DFT results

PBEsol gives N_O (site 1 of 2) in SrZnO2 (Pna21, orthorhombic) (substitution level 1/16) (remark: doubtful: it relaxed to a cell whose proportions differ from the given one's by over 8%) a substitution energy of 4.97 eV.

r²SCAN+SOC gives Cl_Se in Hg4S2SeTe (Pmm2, orthorhombic) (substitution level 1/4) (remark: doubtful: it includes the strain energy of another functional's geometry) a substitution energy of -0.21 eV.

HSE06 predicts that Cd_In (site 1 of 3) in In3Ga5As8 (Pm, monoclinic) (substitution level 1/6) (remark: doubtful: it includes the strain energy of another functional's geometry) has a substitution energy of 1.17 eV.

PBEsol predicts that Sc_Nb (12-fold site) in Nb5As4 (I4/m, tetragonal) (substitution level 1/15) has a substitution energy of 0.48 eV.

LDA predicts that Sn substituting for In (site 1 of 4) in In4GaAl2N7 (Cm) (1 in 8) (remark: doubtful: it includes the strain energy of another functional's geometry) has a substitution energy of 0.75 eV.

PBEsol gives Ti_La in SrLaNiO4 (Cmcm, orthorhombic) (substitution level 1/4) (remark: doubtful) a substitution energy of 1.51 eV.

PBEsol predicts that Sb_Pb (site 1 of 6) in Pb6SSe2Te3 (P3m1, trigonal) (substitution level 1/18) has a substitution energy of 1.25 eV.

r2SCAN predicts that Hf substituting for Ti in TiClI2 (Ama2) (1 in 8) (remark: doubtful: it includes the strain energy of another functional's geometry) has a substitution energy of -1.09 eV.

PET-OMat-S (machine-learned potential) gives Fe_Be (next to 10 Be, 1 Ni and 3 Zn) in Be6NiZn (R-3m, rhombohedral) (substitution level 1/24) a substitution energy of 0.02 eV.

PBEsol predicts that Sn substituting for Al in Ti6RuAlC4 (P-6m2) (1 in 4) has a substitution energy of -0.56 eV.

PET-OMat-S (machine-learned potential) gives In_Cu (site 2 of 2) in famatinite Cu3SbS4 (I-42m, tetragonal) (substitution level 1/12) a substitution energy of -0.05 eV.

r2SCAN predicts that Fe_Cr (site 2 of 4) in Ta3Cr8Ga (P3m1, trigonal) (substitution level 1/24) has a substitution energy of -0.08 eV.